Calculated properties

KTaO3 in Pm-3m / r2SCAN / ε$_{elec}$ from r2SCAN 4.91; vs measured: electronic permittivity 4.592
cubic KBr(100)/rhombohedral KNdTe$_{2}$(10-14) stack / r2SCAN+rVV10 with HSE06 band edges (remark: 4f levels left out) / band offset VBM(KBr) − VBM(KNdTe$_{2}$) -3.04 eV / band offset CBM(KBr) − CBM(KNdTe$_{2}$) 0.884 eV
film of tetragonal InGaAs$_{2}$(001) [zincblende (100)] on orthorhombic LaAsTe(001) / r2SCAN+rVV10 / work of separation 1.06 J/m² / shortest interatomic distance across the interface 2.84 Å / interface dipole potential step ΔV 0.567 eV
magnesium vanadium oxide (MgVO$_{2}$) in #227 / r2SCAN / enthalpy of formation -2.59 eV/atom
Fm-3m SrS(100) on Pm-3m SrTiO3(100) / r2SCAN+rVV10 / work of separation 0.711 J/m² / shortest interatomic distance across the interface 2.47 Å / interface dipole potential step ΔV -0.432 eV
film of tetragonal BaTiO$_{3}$(100) on PbFCl-type LaSF(001) / r2SCAN+rVV10 / work of separation 1.09 J/m² / shortest interatomic distance across the interface 2.51 Å / interface dipole potential step ΔV 0.0176 eV
film of rhombohedral CuAlO$_{2}$(01-12) on cubic CdS(110) / r2SCAN+rVV10 / work of separation 0.837 J/m² / shortest interatomic distance across the interface 2.50 Å / interface dipole potential step ΔV -0.333 eV
film of cubic CdF$_{2}$(111) on xenotime TbPO$_{4}$(110) / r2SCAN+rVV10 / work of separation 1.28 J/m² / shortest interatomic distance across the interface 2.14 Å / interface dipole potential step ΔV -0.905 eV
InGaAs (In content 87.5%)/AlSb interface grown on GaSb(001) / HSE06 with spin–orbit coupling / band offset CBM(AlSb) − CBM(In$_{0.875}$Ga$_{0.125}$As) 1.39 eV / band offset VBM(In$_{0.875}$Ga$_{0.125}$As) − VBM(AlSb) -0.150 eV / theoretical band gap of In$_{0.875}$Ga$_{0.125}$As 0.218 eV / theoretical band gap of AlSb 1.46 eV
Fm-3m LiCl(100) on Fm-3m K2PtCl6(100), fit 2 / r2SCAN+rVV10 with HSE06 band edges / band offset VBM(LiCl) − VBM(K$_{2}$PtCl$_{6}$) -1.28 eV / band offset CBM(LiCl) − CBM(K$_{2}$PtCl$_{6}$) 3.69 eV
film of cubic ScF$_{3}$(100) on rock-salt LiF(100) / r2SCAN+rVV10 / work of separation 0.205 J/m² / shortest interatomic distance across the interface 1.93 Å / interface dipole potential step ΔV -0.0366 eV
F-43m AlP(110) on Pnma NdGaO3(001), fit 2 / r2SCAN+rVV10 with HSE06 band edges (remark: 4f levels left out) / band offset VBM(AlP) − VBM(NdGaO$_{3}$) 3.12 eV / band offset CBM(AlP) − CBM(NdGaO$_{3}$) -0.294 eV
film of trigonal PtSe$_{2}$(0001) on hexagonal ZnS(0001)A [4H polytype] / r2SCAN+rVV10 (remark: this method failed a lab check: work of separation) / work of separation 0.286 J/m²
MgAl2S4 on HfNBr / r2SCAN+rVV10 / E$_{bind}$ 13.0 meV Å⁻² / interlayer separation 3.67 Å / potential step due to the interface dipole 0.00212 eV
Pnma LaBO3(101) on Pna21 CdP2(010) / r2SCAN+rVV10 / work of separation 0.701 J/m² / shortest interatomic distance across the interface 2.27 Å / interface dipole potential step ΔV -1.06 eV
tetragonal KAlF$_{4}$(001)/monoclinic ScNbO$_{4}$(010) stack / r2SCAN+rVV10 with HSE06 band edges / band offset VBM(KAlF$_{4}$) − VBM(ScNbO$_{4}$) -0.765 eV / band offset CBM(KAlF$_{4}$) − CBM(ScNbO$_{4}$) 3.80 eV
TaRu$_{2}$Zn intermetallic in #225 / r2SCAN / elastic shear modulus 96 GPa / tensile modulus 255 GPa
P4/nmm SnO(001) on R-3c LaAlO3(01-12) / r2SCAN+rVV10 / shortest interatomic distance across the interface 2.26 Å
film of PuBr3-type DyCl$_{3}$(010) on cubic CdS(110) / r2SCAN+rVV10 / work of separation 0.181 J/m² / shortest interatomic distance across the interface 3.26 Å / interface dipole potential step ΔV -0.295 eV
tetragonal CoSn$_{2}$(101)/rhombohedral Ba$_{2}$BiSbO$_{6}$(10-14) contact / r2SCAN+rVV10 with HSE06 band edges (remark: this method failed a lab check: a barrier's change between two metals on one substrate) / Φ$_{Bn}$ 1.24 eV / Φ$_{Bp}$ 1.46 eV
film of rock-salt MgO(100) on hexagonal SrAgP(10-14), coincidence cell 2 / r2SCAN+rVV10 / work of separation 0.584 J/m² / shortest interatomic distance across the interface 2.27 Å / interface dipole potential step ΔV -0.629 eV
TiAl(101) on Al2O3(100) (β-gallia structure) / r2SCAN+rVV10 / interface spacing 2.33 Å
SiH/BiTeBr vdW heterojunction / HSE06 with r2SCAN's spin-orbit shift / theoretical band gap of SiH 2.91 eV
InGaN (In content 18.75%)/GaN interface grown on Al$_{0.1875}$Ga$_{0.8125}$N(0001) / HSE06 with spin–orbit coupling (remark: this method failed a lab check: barrier for holes) / band offset VBM(In$_{0.1875}$Ga$_{0.8125}$N) − VBM(GaN) 0.303 eV